Calculated properties

Formula & System & Method & Remark & Result \\
\hline
vanadium at the coincidence-lattice interface between the (001) faces of Mo and TiN & one solute atom per 0.79 nm², matched at 8:9 surface cells, rotated by 45°, TiN strained by -0.7% and -0.7% & r²SCAN & not checked against measurements; an idealized interface, with no sites tried inside the TiN & segregation energy from a substitutional site in bulk Mo (negative if bound) (most stable site) -0.21 eV \\
Sb at the Σ13 (510)[001] STGB in bcc Mo & substituting on the most open Mo site, one solute atom per 0.76 nm² & r²SCAN & this method missed its lab check & segregation energy from a substitutional site in bulk Mo (negative if bound) -1.10 eV \\
Sb at the Mo/β-Si$_{3}$N$_{4}$ coincidence phase boundary, (110) plane of Mo against (0001) plane of β-Si$_{3}$N$_{4}$ & substituting for Mo 1.2 Å from the interface plane, one solute atom per 1.05 nm², matched at 15:2 surface cells, rotated by 19.5°, Si3N4 strained by 3.6% and 1.5% & r²SCAN & not checked against measurements; an idealized interface, with no sites tried inside the Si3N4 & segregation energy from a substitutional site in bulk Mo (negative if bound) -0.39 eV \\